At the AM05 level, Rh at the Ru position in Ru₂Y₅O₁₂ [C2/m] (1 in 4) shows a total magnetic moment per cell of 7 μ_B and a maximum spin magnetic moment on a single atom of 1.714 μ_B.
According to r²SCAN, N at the S position (site 5 of 7) in Zn₅Cd₂S₇ [R3m] (1 in 21) (remark: doubtful: the moment doesn't fit the electron count, so bands are partly filled on this k-mesh) has a total magnetic moment per cell of 0.743 μ_B and a maximum spin magnetic moment on a single atom of 0.136 μ_B.
According to GGA-PBEsol, As at the Si position in zircon (ZrSiO₄) (1 in 6) (remark: doubtful) has a total magnetic moment per cell of 0.375 μ_B and a maximum spin magnetic moment on a single atom of 0.053 μ_B.
At the MVS level, a neutral H vacancy defect (site 3 of 4) in AgCN₄H₄ [P-1] (40-atom cell) shows a total magnetic moment per cell of 1.009 μ_B.